{"formula": "Ti6CN2O3(100) surface", "sg": "#12", "case": "thickness t = 6.4 Å", "xc": "r²SCAN", "⟨d_NN⟩ [Å]": 2.059, "distance between the top and bottom atomic planes of the slab [Å]": 4.508, "shortest interatomic distance d_min [Å]": 2.007}
{"formula": "MoReS3Te", "sg": "#6", "case": "neutral native Mo interstitial, cell size N_atoms = 24", "xc": "r2SCAN+rVV10", "largest host-atom relaxation distance [Å]": 0.457}
{"formula": "Ni3Cu4", "sg": "C2/m", "case": "(001) surface, 10.4 Å film", "xc": "r²SCAN", "magnetization M [μ_B/atom]": 0.23}
{"formula": "YSc5AlN7", "sg": "#8", "xc": "AM05", "calculated energy gap between occupied and unoccupied states [eV]": 0.090}
{"formula": "Pt2Ag3", "case": "thin film exposing the (110) face, ~9 Å thick ({210} of the parent cubic lattice)", "xc": "N12", "density of states N(E) averaged over approximately E_F ± 0.2 eV [states/eV per atom]": 0.572}
{"formula": "TiWMoAl9", "sg": "#42", "xc": "optB88-vdW", "density of states N(E) averaged over approximately E_F ± 0.4 eV [states/eV per atom]": 0.360}
{"formula": "V3Cu2", "sg": "I4/mmm", "xc": "HSE06", "density of states N(E) averaged over approximately E_F ± 0.4 eV [states/eV per atom]": 0.510}
{"formula": "DyPtSb(110) surface", "sg": "#216", "case": "thickness t = 4.6 Å", "xc": "WC", "remark": "doubtful: the cells may be in different spin or electronic states, so their differences needn't come from the stated change", "magnetization M [μ_B/atom]": 1.68}
{"formula": "Ni6In2BiSb", "sg": "P-6m2", "case": "neutral Ni vacancy (next to 2 In, 6 Ni and 3 Sb), 30-atom cell, from the pure elements", "xc": "r²SCAN", "E_form [eV]": -0.17}
{"formula": "Co2NiSi3", "case": "(11-20) film, about 8 Å thick ({110} on the underlying cubic axes), with Pd for the outermost Co", "xc": "PBEsol", "⟨d_NN⟩ [Å]": 2.342, "distance between the outermost atomic planes [Å]": 6.737, "d_NN between a substituted site and the rest of the film [Å]": 2.379}
{"formula": "PdHF6", "sg": "#12", "case": "neutral native Pd interstitial, cell size N_atoms = 32", "xc": "r2SCAN+D3(BJ)", "largest host-atom relaxation distance [Å]": 0.329}
{"formula": "CoAl5(10-10) surface", "sg": "#164", "case": "thickness t = 9.7 Å", "xc": "PBEsol", "magnetization M [μ_B/atom]": 0.06}
{"formula": "Sc5GeS5", "sg": "#12", "case": "Cl dopant on a S site (site 2 of 3), 1/20 substitution", "xc": "PBEsol", "substitution energy [eV]": 0.50}
{"formula": "MgZn3SSe3", "sg": "Cm", "case": "(010) surface, 8.0 Å film", "xc": "HSE06", "calculated direct band gap [eV]": 3.367}
{"formula": "YNiZn3(001) surface", "sg": "#11", "case": "thickness t = 13.0 Å", "xc": "HSE06", "E_vac − E_F [eV]": 3.27}
{"formula": "Mg5Al9", "sg": "#166", "case": "Zn dopant on an Al site (site 1 of 3), 1/36 substitution", "xc": "r²SCAN", "substitution energy [eV]": -0.19}
{"formula": "LiAgMoO4", "sg": "#82", "xc": "PBEsol", "remark": "without LO-TO splitting", "top zone-centre optical mode [1/cm]": 870}
{"formula": "2H-MoSe2", "sg": "P63/mmc", "case": "Ru substituting for Mo, 1 in 8", "xc": "rVV10", "remark": "doubtful: the moment doesn't fit the electron count, so bands are partly filled on this k-mesh", "total magnetic moment per cell [μ_B]": 1.25, "largest atomic spin magnetic moment [μ_B]": 0.467}
{"formula": "Ga3PAs2", "sg": "#5", "xc": "LDA", "remark": "doubtful: it includes the strain energy of another functional's geometry", "heat of formation [eV atom⁻¹]": -0.33}
{"formula": "In2SiO", "sg": "Fdd2", "xc": "r²SCAN", "remark": "doubtful: the average over energy may be far from the value at the Fermi level itself, and can even change the other way", "density of states N(E) averaged over approximately E_F ± 0.4 eV [states/eV per atom]": 0.125}
{"formula": "Sn5STe4", "sg": "C2/m", "case": "neutral Sn vacancy (site 2 of 3), 30-atom cell", "xc": "HSE06", "calculated widest DOS gap near the Fermi level E_F [eV]": 0.293, "calculated energy gap between occupied and unoccupied states [eV]": 0.000}
{"formula": "Ti4Nb4Mo4CoCu3", "sg": "#215", "xc": "PBEsol", "density of states N(E) averaged over approximately E_F ± 0.4 eV [states/eV per atom]": 0.893, "spin polarization ratio near the Fermi energy [%]": -0.32, "highest zone-center phonon frequency of the computed cell [1/cm]": 270.8, "largest atomic spin magnetic moment [μ_B]": 0.793, "TiNbMoCo–TiNbMoCu mixing energy (F-43m endmembers as reference) [meV atom⁻¹]": 9.101}
{"formula": "KCl3(001) surface", "sg": "#2", "case": "thickness t = 15.2 Å", "xc": "GW (G0W0@r2SCAN)", "calculated band gap [eV]": 5.97}
{"formula": "hexagonal VB2(10-11) surface", "case": "thickness t = 7.8 Å", "xc": "HSE06", "E_vac − E_F [eV]": 4.45, "experiment": "VB2 (P6/mmm): work function = 3.88 eV"}
{"formula": "LiLa2CuO2S2", "sg": "#115", "case": "neutral vacant La site, cell size N_atoms = 32", "xc": "r²SCAN", "remark": "doubtful: the moment doesn't fit the electron count, so bands are partly filled on this k-mesh", "total magnetic moment per cell [μ_B]": 0.866, "largest atomic spin magnetic moment [μ_B]": 0.080}
{"formula": "K2PdS2(100) surface", "sg": "#71", "case": "thickness t = 10.8 Å", "xc": "HSE06", "calculated band gap [eV]": 0.87}
{"formula": "AuSnBi", "sg": "#156", "xc": "r2SCAN-L", "density of states N(E) averaged over approximately E_F ± 0.2 eV [states/eV per atom]": 0.479, "mean Fermi speed [10⁵ m/s]": 10.55}
{"formula": "Bi3SbS2Se4", "sg": "#6", "xc": "r2SCAN+D3(BJ)", "average distance from Bi to its 6 nearest neighbors [Å]": 2.904, "average distance from Sb to its 6 nearest neighbors [Å]": 2.873}
{"formula": "Ba3IrO6", "sg": "C2/m", "xc": "r²SCAN", "remark": "not the ground state", "average volume per atom [Å^3/atom]": 16.8}
{"formula": "ZnGePAs", "sg": "#24", "case": "B dopant on a Ge site, 1/8 substitution", "xc": "HSE06", "remark": "doubtful: it includes the strain energy of another functional's geometry", "substitution energy [eV]": 1.36}
{"formula": "CuCd2GaTe4", "sg": "#121", "case": "In dopant on a Cd site, 1/8 substitution", "xc": "vdW-DF2", "remark": "doubtful: it includes the strain energy of another functional's geometry", "substitution energy [eV]": 0.47}
{"formula": "Sc2TiInO", "sg": "#123", "case": "Sn dopant on a Ti site, 1/6 substitution", "xc": "r²SCAN", "spin polarization ratio near the Fermi energy [%]": 30.70, "total magnetic moment per cell [μ_B]": 9.896}